First-principles data

- Zr$_2$As (space group I4/mmm), -2% axial strain in the [001] direction: HSE lowest optical phonon at the zone centre (negative if imaginary) 97.38 cm⁻¹
- In$_2$TeS$_4$ (space group C2/m): HSE06+D3 lowest optical phonon at the zone centre (negative if imaginary) -107.6 cm⁻¹
- NbS$_2$ (space group R$\bar{3}$m), ε$_{biax}$ = -1.5% in the (0001) plane: optB88-vdW lowest optical phonon at the zone centre (negative if imaginary) 212.6 cm⁻¹
- LaYO$_4$ (space group Cm): revTPSS energy of formation -2.96 eV per atom
- ScAlN$_2$ (space group R3m), at p = 8 GPa: r²SCAN lattice constant a 3.208 Å, lattice constant c 16.06 Å, density 3.479 g/cm³, mean distance to the nearest neighbour 1.921 Å, shortest distance from Al to its first shell of neighbours 1.863 Å, longest distance from Al to its first shell of neighbours 1.941 Å
- Ni$_3$In$_2$Ag (space group P6/mmm): MACE-MPA-0 (machine-learned potential) volume 17.3 Å³ per atom
- Zn$_4$SSe$_3$ (space group R3m): GGA-PBEsol lowest optical phonon at the zone centre (negative if imaginary) 43.39 cm⁻¹, mean lattice thermal conductivity at 300 K 14.82 W/(m K), lattice thermal conductivity across the c axis at 300 K 15.24 W/(m K), mean lattice thermal conductivity at 300 K with a single isotope of each element 15.45 W/(m K)
- La$_3$CSb (space group Pm$\bar{3}$m): r²SCAN+D3(BJ) (remark: doubtful: it includes the strain energy of another functional's geometry) energy of formation -0.76 eV per atom
- Sr2CdAgIn2 (space group Cm): HSE volume 28.9 Å³ per atom
- beta-PtO$_2$: PET-OMAD-S+D3(BJ) (machine-learned potential) lowest optical phonon at the zone centre (negative if imaginary) 180.6 cm⁻¹
- PdPt$_2$Se$_6$ (space group R$\bar{3}$): r²SCAN (remark: doubtful: it includes the strain energy of another functional's geometry) energy of formation -0.40 eV per atom
- BaSr$_3$AsSe$_2$I (space group Pm): WC (remark: doubtful: it includes the strain energy of another functional's geometry) energy of mixing from Ba4AsSe2I and Sr4AsSe2I in the P2/m structure 8.586 meV/atom